- bare amorphous InGaZnO4, band of the symmetric C-H stretch of CH3 bonded to two Zn (one mode per cell) at the reacting site after the step AlMe2* → AlMe* + Me* (earlier: AlMe3 monomer dissociates at its bond to Me), 1.2 nm² cell: DFT (PBEsol) (remark: not checked against measurements; one small patch, and a learned potential made the glass; the product may have lower forms) IR band intensity per simulation cell (electric field along the surface normal) 0.0 km/mol
- α-cristobalite SiO$_{2}$(101) surface with 4.9 single silanol groups per nm², band of the O-H stretch of hydrogen-bonded OH bonded to Hf (one mode per cell) at the reacting site after the step O-Hf(C5H5)2Cl* + H2O → O-Hf(C5H5)2(OH)* + HCl (earlier: HfCp2Cl2 binds at O-H and loses Cl as HCl), 1.6 nm² cell: r2SCAN+rVV10 (remark: not checked against measurements; the product may have lower forms) IR band intensity per simulation cell (electric field along the surface normal) 26 km/mol
- clean Si(001)-2×1, band of the rock of SiH2 bonded to two Si (mixed with the wag of H bonded to two Si; motion of the slab's own bonds; one mode per cell) at the reacting site after the step Si2H6(g) → Si2H5* + H* (at the two atoms of one dimer (bare Si and bare Si)), 2.4 nm² cell: rev-vdW-DF2 (remark: not checked against measurements; the product may have lower forms) IR band intensity per simulation cell (electric field along the surface normal) 2.1 km/mol
- bare α-Al2O3(0001), band of the antisymmetric Al-O stretch of O bonded to three Al and Mo (mixed with the Al-F stretch of F bonded to Al and Mo; the lower in wavenumber of 2 such; one mode per cell) at the reacting site after the step MoF6 → MoF5* + F*, 1.4 nm² cell: DFT (PBEsol) (remark: not checked against measurements; the product may have lower forms; less sure, as it couples to atoms that were held; rough, from few k-points) in-plane infrared intensity I$_{x}$ + I$_{y}$ per cell 430 km/mol
- β-Si3N4(0001) with 6.0 NH2 and 6.0 NH per nm², band of the N-H stretch of weakly hydrogen-bonded NH bonded to two Si (2 modes per cell) at the reacting site before the step N-H* + SiHCl3 → N-SiHCl2* + HCl, 1.5 nm² cell: rev-vdW-DF2 (remark: not checked against measurements) IR band intensity per simulation cell (electric field along the surface normal) 25 km/mol
- W(110) with no preadsorbed species, band of the C-C stretch of C bonded to three C and Ru (mixed with the antisymmetric deformation of CH3 bonded to C; one mode per cell) at the reacting site after the step Ru(dmbd)(CO)3 → Ru(dmbd)(CO)2* + CO* (dmbd = 2,3-dimethylbutadiene), 1.1 nm² cell: rev-vdW-DF2 (remark: not checked against measurements; the product may have lower forms) IR band intensity per simulation cell (electric field along the surface normal) 3.9 km/mol
- hydroxylated ($\bar{1}$11) surface of monoclinic HfO$_{2}$ with 2.3 terminal OH/nm² and 2.3 bridging OH/nm², band of the Hf-O stretch of OH bonded to Hf (mixed with the motion of the slab's own bonds; torsion of OH bonded to Hf; one mode per cell) at the reacting site before the step O-H* + ZrCl4 → O-ZrCl3* + HCl, 1.3 nm² cell: r2SCAN+rVV10 (remark: not checked against measurements; less sure, as it couples to atoms that were held) IR band intensity per simulation cell (electric field along the surface normal) 1.3 km/mol
- otherwise clean Si0.25Ge0.75(001)-2×1, band of the bend of SiH bonded to two Ge and Si (the lower in wavenumber of 2 such; one mode per cell) at the reacting site before the step H* + H* → H2(g) (at neighbouring atoms of two dimers in one row (Si-H and Si-H)), 2.5 nm² cell: r2SCAN+rVV10 (remark: not checked against measurements) IR band intensity per simulation cell (electric field along the surface normal) 0.0 km/mol
- AlN(10$\bar{1}$0) with 1 ML NH$_{2}$ atop surface Al and 1 ML H atop surface N (one per site), band of the bend of NH bonded to three Al (the 2nd highest in wavenumber of 4 such; one mode per cell) at the reacting site before the step N-H* + N-Hf(NH2)3* → (N)2Hf(NH2)2* + NH3 (earlier: HfCl4 binds at N-H and loses Cl as HCl, then NH3 replaces the grafted group's Cl with NH2, releasing HCl (three times)), 0.9 nm² cell: DFT (PBEsol) (remark: not checked against measurements; another conformer than in r2SCAN+rVV10; rough, from few k-points) in-plane infrared intensity I$_{x}$ + I$_{y}$ per cell 520 km/mol
- Mo(110) with no preadsorbed species, band of the C-H stretch of CH3 bonded to two Mo and Pt (the highest in wavenumber of 3 such; one mode per cell) at the reacting site after the step Pt(MeCp)Me3 → Pt(MeCp)Me2* + Me*, 1.1 nm² cell: rev-vdW-DF2 (remark: not checked against measurements; other bonds also changed, which the equation doesn't show; the product may have lower forms) IR band intensity per simulation cell (electric field along the surface normal) 1.3 km/mol
- hydroxylated (0001) face of La$_{2}$O$_{3}$ in the hexagonal phase with an areal density of 10.0 OH per nm², band of the bend of OH bonded to Hf and two La (the highest in wavenumber of 4 such; one mode per cell) at the reacting site before the step O-HfCl3* + H2O → O-HfCl2(OH)* + HCl (earlier: HfCl4 binds at O-H and loses Cl as HCl), 1.2 nm² cell: DFT (PBEsol) (remark: not checked against measurements; one of several forms of this termination; rough, from few k-points) in-plane infrared intensity I$_{x}$ + I$_{y}$ per cell 280 km/mol
- zinc-blende ZnS(110), with one H2S for each top Zn, a third of them split into SH and H, band of the S-H stretch of hydrogen-bonded SH2 bonded to Zn (the higher in wavenumber of 2 such; one mode per cell), 1.2 nm² cell: DFT (PBEsol) (remark: not checked against measurements; rough, from few k-points) in-plane infrared intensity I$_{x}$ + I$_{y}$ per cell 1800 km/mol